{"formula": "orthorhombic YMoRu", "sg": "Imma", "xc": "r²SCAN", "V_zz at the Y nucleus [×10²¹ V/m²]": 3.46, "EFG asymmetry parameter η at the Y site": 0.82, "V_zz at the Mo nucleus [×10²¹ V/m²]": 4.55, "EFG asymmetry parameter η at the Mo site": 0.67, "size of the Mo NMR quadrupolar coupling C_Q [MHz]": 2.42, "highest ν_NQR(Mo) [MHz]": 0.676}
{"formula": "monoclinic Ba₂Gd₂Co₄O₁₁", "sg": "P2/m", "xc": "r²SCAN+U", "V_zz at the Ba nucleus [×10²¹ V/m²]": -6.45, "EFG asymmetry parameter η at the Ba site": 0.99, "size of the Ba NMR quadrupolar coupling C_Q [MHz]": 36.8, "highest ν_NQR(Ba) [MHz]": 21.2, "V_zz at the Gd nucleus [×10²¹ V/m²]": 2.94, "EFG asymmetry parameter η at the Gd site": 0.39}
{"formula": "rhombohedral BiScS₃", "sg": "R3c", "xc": "r²SCAN", "V_zz at the Bi nucleus [×10²¹ V/m²]": -3.22, "EFG asymmetry parameter η at the Bi site": 0.00, "size of the Bi NMR quadrupolar coupling C_Q [MHz]": 32.8, "highest ν_NQR(Bi) [MHz]": 5.47, "V_zz at the Sc nucleus [×10²¹ V/m²]": 0.33, "EFG asymmetry parameter η at the Sc site": 0.00}
{"formula": "tetragonal TiNb₂Sn", "sg": "P4₂/mmc", "xc": "r²SCAN", "V_zz at the Ti nucleus [×10²¹ V/m²]": 1.06, "EFG asymmetry parameter η at the Ti site": 0.00, "size of the Ti NMR quadrupolar coupling C_Q [MHz]": 6.31, "highest ν_NQR(Ti) [MHz]": 1.35, "V_zz at the Nb nucleus [×10²¹ V/m²]": 5.22, "EFG asymmetry parameter η at the Nb site": 0.26}
{"formula": "rhombohedral Ba₃InRhO₆", "sg": "R3̄c", "xc": "r²SCAN", "V_zz at the Ba nucleus [×10²¹ V/m²]": 11.7, "EFG asymmetry parameter η at the Ba site": 0.26, "size of the Ba NMR quadrupolar coupling C_Q [MHz]": 67.0, "highest ν_NQR(Ba) [MHz]": 33.9, "V_zz at the In nucleus [×10²¹ V/m²]": -9.36, "EFG asymmetry parameter η at the In site": 0.00}
{"formula": "monoclinic RbLiPbBr₄", "sg": "P2₁/m", "xc": "r²SCAN+rVV10", "V_zz at the Rb nucleus [×10²¹ V/m²]": -2.63, "EFG asymmetry parameter η at the Rb site": 0.04, "size of the Rb NMR quadrupolar coupling C_Q [MHz]": 8.50, "highest ν_NQR(Rb) [MHz]": 4.25, "V_zz at the Li nucleus [×10²¹ V/m²]": -0.021, "EFG asymmetry parameter η at the Li site": 0.43}
{"formula": "monoclinic Ca₂PaP₃", "sg": "C2/m", "xc": "r²SCAN", "V_zz at the Pa nucleus [×10²¹ V/m²]": 6.69, "EFG asymmetry parameter η at the Pa site": 0.22}
{"formula": "monoclinic Ba₂Ag₂CuZnF₁₄", "sg": "C2/c", "xc": "r²SCAN+U", "V_zz at the Cu nucleus [×10²¹ V/m²]": -22.1, "EFG asymmetry parameter η at the Cu site": 0.26, "size of the Cu NMR quadrupolar coupling C_Q [MHz]": 117, "highest ν_NQR(Cu) [MHz]": 59.4, "V_zz at the Zn nucleus [×10²¹ V/m²]": 3.05, "EFG asymmetry parameter η at the Zn site": 0.46}
{"formula": "tetragonal Sc₂MgCoC", "sg": "P4/mmm", "xc": "r²SCAN", "V_zz at the C nucleus [×10²¹ V/m²]": -1.96, "EFG asymmetry parameter η at the C site": 0.00}
{"formula": "K2Zn2AsP", "sg": "P-6m2", "xc": "r²SCAN+rVV10", "V_zz at the K nucleus [×10²¹ V/m²]": -1.57, "EFG asymmetry parameter η at the K site": 0.00, "size of the K NMR quadrupolar coupling C_Q [MHz]": 2.29, "highest ν_NQR(K) [MHz]": 1.15, "V_zz at the As nucleus [×10²¹ V/m²]": -3.15, "EFG asymmetry parameter η at the As site": 0.00}
{"formula": "tetragonal Ni₄RhGa₅", "sg": "P4/mmm", "xc": "r²SCAN", "V_zz at the Rh nucleus [×10²¹ V/m²]": 3.51, "EFG asymmetry parameter η at the Rh site": 0.00}
{"formula": "TaIrTe4", "sg": "Cm", "xc": "r²SCAN+rVV10", "V_zz at the Ta nucleus [×10²¹ V/m²]": -20.1, "EFG asymmetry parameter η at the Ta site": 0.47, "size of the Ta NMR quadrupolar coupling C_Q [MHz]": 1541, "highest ν_NQR(Ta) [MHz]": 323}
{"formula": "orthorhombic CsFeS₂", "sg": "Immm", "xc": "r²SCAN+rVV10", "V_zz at the Cs nucleus [×10²¹ V/m²]": 6.51, "EFG asymmetry parameter η at the Cs site": 0.12, "size of the Cs NMR quadrupolar coupling C_Q [MHz]": 0.540, "highest ν_NQR(Cs) [MHz]": 0.116, "V_zz at the Fe nucleus [×10²¹ V/m²]": -2.05, "EFG asymmetry parameter η at the Fe site": 0.18}
{"formula": "Ba2CoSi2O7", "sg": "P-421m", "xc": "r²SCAN+U", "V_zz at the Ba nucleus [×10²¹ V/m²]": 7.24, "EFG asymmetry parameter η at the Ba site": 0.95, "size of the Ba NMR quadrupolar coupling C_Q [MHz]": 41.3, "highest ν_NQR(Ba) [MHz]": 23.6, "V_zz at the Co nucleus [×10²¹ V/m²]": 7.26, "EFG asymmetry parameter η at the Co site": 0.00}
{"formula": "tetragonal Li₂BeCl₄", "sg": "I4̄2m", "xc": "r²SCAN", "V_zz at the Li nucleus [×10²¹ V/m²]": 0.027, "EFG asymmetry parameter η at the Li site": 0.00, "size of the Li NMR quadrupolar coupling C_Q [MHz]": 0.026, "highest ν_NQR(Li) [MHz]": 0.013, "V_zz at the Be nucleus [×10²¹ V/m²]": 0.01, "EFG asymmetry parameter η at the Be site": 0.00}
{"formula": "monoclinic C₉H₃FMn₂O₆", "sg": "C2/c", "xc": "r²SCAN+rVV10", "V_zz at the Mn nucleus [×10²¹ V/m²]": -4.86, "EFG asymmetry parameter η at the Mn site": 0.63, "size of the Mn NMR quadrupolar coupling C_Q [MHz]": 38.8, "highest ν_NQR(Mn) [MHz]": 10.9, "V_zz at the F nucleus [×10²¹ V/m²]": 2.32, "EFG asymmetry parameter η at the F site": 0.24}
{"formula": "hexagonal Ca₄OCl₆", "sg": "P6₃mc", "xc": "r²SCAN", "V_zz at the O nucleus [×10²¹ V/m²]": 0.143, "EFG asymmetry parameter η at the O site": 0.00, "size of the O NMR quadrupolar coupling C_Q [MHz]": 0.088, "highest ν_NQR(O) [MHz]": 0.026}
{"formula": "hexagonal SrAgBi", "sg": "P6₃/mmc", "xc": "r²SCAN+rVV10", "V_zz at the Bi nucleus [×10²¹ V/m²]": -31.9, "EFG asymmetry parameter η at the Bi site": 0.00, "size of the Bi NMR quadrupolar coupling C_Q [MHz]": 326, "highest ν_NQR(Bi) [MHz]": 54.3}
{"formula": "triclinic C₁₄H₂₄N₂O₁₆S₂", "sg": "P1̄", "xc": "r²SCAN+rVV10", "V_zz at the N nucleus [×10²¹ V/m²]": 8.41, "EFG asymmetry parameter η at the N site": 0.01, "size of the N NMR quadrupolar coupling C_Q [MHz]": 4.15, "highest ν_NQR(N) [MHz]": 3.13, "V_zz at the S nucleus [×10²¹ V/m²]": -1.82, "EFG asymmetry parameter η at the S site": 0.66}
{"formula": "monoclinic ZrNb₃Rh₆", "sg": "P2₁/m", "xc": "r²SCAN", "V_zz at the Zr nucleus [×10²¹ V/m²]": -2.26, "EFG asymmetry parameter η at the Zr site": 0.20, "size of the Zr NMR quadrupolar coupling C_Q [MHz]": 9.62, "highest ν_NQR(Zr) [MHz]": 2.86}
{"formula": "orthorhombic La₆Zn₅Al", "sg": "Cmmm", "xc": "r²SCAN", "V_zz at the Al nucleus [×10²¹ V/m²]": -0.22, "EFG asymmetry parameter η at the Al site": 0.45, "size of the Al NMR quadrupolar coupling C_Q [MHz]": 0.779, "highest ν_NQR(Al) [MHz]": 0.225}
{"formula": "tetragonal YPtAl₃", "sg": "I4mm", "xc": "r²SCAN", "V_zz at the Y nucleus [×10²¹ V/m²]": 5.20, "EFG asymmetry parameter η at the Y site": 0.00}
{"formula": "tetragonal Na₄OAt₂", "sg": "I4/mmm", "xc": "r²SCAN+rVV10", "V_zz at the O nucleus [×10²¹ V/m²]": -0.53, "EFG asymmetry parameter η at the O site": 0.00, "size of the O NMR quadrupolar coupling C_Q [MHz]": 0.329, "highest ν_NQR(O) [MHz]": 0.099, "V_zz at the At nucleus [×10²¹ V/m²]": 1.47, "EFG asymmetry parameter η at the At site": 0.00}
{"formula": "hexagonal V₄GeC₂Sb", "sg": "P6̄m2", "xc": "r²SCAN", "V_zz at the Ge nucleus [×10²¹ V/m²]": -17.2, "EFG asymmetry parameter η at the Ge site": 0.00, "size of the Ge NMR quadrupolar coupling C_Q [MHz]": 81.3, "highest ν_NQR(Ge) [MHz]": 13.6, "V_zz at the C nucleus [×10²¹ V/m²]": 0.17, "EFG asymmetry parameter η at the C site": 0.00}